With r2SCAN, we obtain for Ir₇Mn (space group Fm3̄m) a maximum local spin magnetic moment μ_spin within a sphere of 3.65 Bohr magnetons.
With r2SCAN, we obtain for Cu₂Gd₃Ge₄ (space group C2/m) a density of states at the Fermi energy of 0.29 per eV per atom.
Calculations on AuInGa (space group F-43m) with r2SCAN yield a ħω_p of 7.62 eV, an rms Fermi velocity ⟨v_F²⟩^(1/2) of 12.6 ×10⁵ m/s and a product of resistivity and mean free path of 11.1 ×10⁻¹⁶ Ω m².
With r2SCAN, we obtain for Sc8Ni2Ag (space group C2/m) (remark: metallic, and in good metals electrons carry most of the heat) a K/μ of 2.84, a longitudinal acoustic velocity of 4.89 km/s, a shear sound velocity of 2.39 km/s, a Debye sound velocity v_D of 2.69 km/s, a Debye temperature (Θ_D) of 290 K and an amorphous limit of the lattice thermal conductivity of 0.71 W/(m·K).
With r2SCAN with spin–orbit coupling, we obtain for KHgCl3 (space group C2/m) a hole-band spin splitting of 0.00 meV, a spin-splitting coefficient α_VB of 0.00 eV Å, an energy separation of the spin-split conduction bands of 0.00 meV and a coefficient α of the linear-in-k spin splitting in the conduction band of 0.00 eV Å.
With r2SCAN, we obtain for Ca4Ga2Sn5 (space group P2/m) an EFG V_zz (Ga) of 3.99 ×10²¹ V/m², a quadrupole asymmetry parameter for gallium of 0.36, a magnitude of e²qQ/h at the Ga site of 16.5 MHz and a position of the highest-frequency peak in the gallium NQR spectrum of 8.41 MHz.
With r2SCAN+rVV10 shifted to the HSE06 gap, we obtain for Pd₂CoRb₂S₄ (space group Fmmm) a refractive index along the a axis at 589 nm of 3.07, a n (E ∥ b, λ = 589 nm) of 2.93 and a refractive index n_c at 589 nm of 2.73.
Calculations on In₅AgCa₆ (space group P2/m) with r2SCAN yield an optical reflectivity R at 450 nm of 55 %, an optical reflectivity R at 550 nm of 56 %, an optical reflectivity R at 633 nm of 59 % and an optical reflectivity R at 650 nm of 60 %.